Calculated properties

crystal; symmetry; functional; formation energy [eV per atom]
HfTiB4; P6/mmm; TM; -1.13